Calculated properties

Task: estimate the r2SCAN result for La2Pt8As (P4/mmm).
Answer: shear modulus 53 GPa and Young's modulus 144 GPa

Task: estimate the r2SCAN+rVV10 result for BaLaCuSe3 (Pnma).
Answer: shear modulus 25 GPa and Young's modulus 64 GPa

Task: estimate the r2SCAN result for YNiIn (P-62m).
Answer: shear modulus 32 GPa and Young's modulus 87 GPa

Task: estimate the r2SCAN result for PaCo12B6 (R-3m).
Answer: shear modulus 132 GPa and Young's modulus 334 GPa

Q: What does r2SCAN+rVV10 give for LaPd2GeSb (P4/nmm)?
A: The shear modulus is 38 GPa and the Young's modulus is 104 GPa.

Task: estimate the r2SCAN+rVV10 result for Al2SeS2 (I41md).
Answer: shear modulus 23 GPa and Young's modulus 57 GPa

Task: estimate the PBEsol result for Co21Ge2B6 (Fm-3m).
Answer: shear modulus 103 GPa and Young's modulus 272 GPa

Task: estimate the r2SCAN+rVV10 result for Ca4GaSi3 (Pmm2).
Answer: shear modulus 42 GPa and Young's modulus 100 GPa

Task: estimate the r2SCAN result for Ba2AgInO4 (P4/mmm).
Answer: shear modulus 27 GPa and Young's modulus 75 GPa

Q: What does r2SCAN give for HfW7 (Im-3m)?
A: The shear modulus is 130 GPa and the Young's modulus is 340 GPa.

Q: What does r2SCAN give for Mg3Fe8Al (P3m1)?
A: The shear modulus is 57 GPa and the Young's modulus is 145 GPa.

Q: What does r2SCAN+rVV10 give for CuNb2Te4 (Pm)?
A: The shear modulus is 34 GPa and the Young's modulus is 87 GPa.

Task: estimate the LDA result for Li4Pd3 (I4/mmm).
Answer: shear modulus 31 GPa and Young's modulus 80 GPa

Task: estimate the r2SCAN+rVV10 result for CaSn4Te5 (R-3m).
Answer: shear modulus 29 GPa and Young's modulus 73 GPa

Task: estimate the r2SCAN+rVV10 result for Rb5Bi2Sb2 (C2/m).
Answer: shear modulus 8 GPa and Young's modulus 20 GPa

Q: What does r2SCAN give for L21 Co2ZrAl?
A: The shear modulus is 98 GPa and the Young's modulus is 242 GPa.

Q: What does r2SCAN give for Ba3In2O6 (I4/mmm)?
A: The shear modulus is 42 GPa and the Young's modulus is 110 GPa.

Q: What does r2SCAN give for YPt2Sn (P6_3/mmc)?
A: The shear modulus is 55 GPa and the Young's modulus is 145 GPa.

Q: What does r2SCAN give for Ca5Al2Sb6 (Pbam)?
A: The shear modulus is 26 GPa and the Young's modulus is 65 GPa.
As measured, Ca5Al2Sb6 (Pbam) has a shear modulus of 24.8 GPa (speed of sound).

Task: estimate the r2SCAN result for Y4C7 (P2_1/c).
Answer: shear modulus 66 GPa and Young's modulus 167 GPa

Task: estimate the r2SCAN result for NaBC4N4 (sodium tetracyanidoborate) (Fd-3m).
Answer: shear modulus 2 GPa and Young's modulus 7 GPa

Q: What does r2SCAN give for W2Mo3Si3 (Ibam)?
A: The shear modulus is 135 GPa and the Young's modulus is 346 GPa.

Q: What does r2SCAN give for hcp zinc metal (no spin)?
A: The shear modulus is 43.5 GPa and the Young's modulus is 110 GPa.
Measurements on Zn (P63/mmc) find a Young's modulus of 104.5 GPa (298 K, commercially pure). Measurements on Zn (hcp, P63/mmc) find a shear modulus of 36 GPa (polycrystal).

Task: estimate the r2SCAN result for Ba3Lu4O9 (R32).
Answer: shear modulus 58 GPa and Young's modulus 150 GPa

Task: estimate the r2SCAN+rVV10 result for RbNi4As3 (P4/mmm).
Answer: shear modulus 29 GPa and Young's modulus 76 GPa

Task: estimate the r2SCAN result for Rh3Zn4 (R-3).
Answer: shear modulus 67 GPa and Young's modulus 179 GPa

Q: What does r2SCAN+rVV10 give for Ca2PrZn (I4/mmm)?
A: The shear modulus is 19 GPa and the Young's modulus is 47 GPa.

Task: estimate the r2SCAN result for NdNiO2 (P4/mmm).
Answer: shear modulus 82 GPa and Young's modulus 211 GPa

Q: What does r2SCAN+rVV10 give for Sc5SiTe5 (C2/m)?
A: The shear modulus is 40 GPa and the Young's modulus is 99 GPa.

Q: What does r2SCAN give for Sc2SeS2 (Fddd)?
A: The shear modulus is 39 GPa and the Young's modulus is 97 GPa.

Q: What does r2SCAN give for LaIr2O6 (P-31m)?
A: The shear modulus is 43 GPa and the Young's modulus is 118 GPa.

Q: What does r2SCAN+rVV10 give for RbGdS4 (P4/nbm)?
A: The shear modulus is 27 GPa and the Young's modulus is 68 GPa.